{"compound": "CaY2MgAu4 intermetallic", "space_group": "R-3m", "method": "r2SCAN", "real part of the relative permittivity at 633 nm": -7.0, "imaginary part of the dielectric function at 633 nm": 5.9}
{"compound": "Mg2Pd5Bi intermetallic", "space_group": "Pbam", "method": "r2SCAN", "real part of the relative permittivity at 633 nm": -9.9, "imaginary part of the dielectric function at 633 nm": 21}
{"compound": "CaGa2 intermetallic", "space_group": "P63/mmc", "method": "r2SCAN", "real part of the relative permittivity at 633 nm": 7.7, "imaginary part of the dielectric function at 633 nm": 53}
{"compound": "Ru2CrGe", "space_group": "P4/mmm", "method": "r2SCAN", "real part of the relative permittivity at 633 nm": 6.5, "imaginary part of the dielectric function at 633 nm": 30}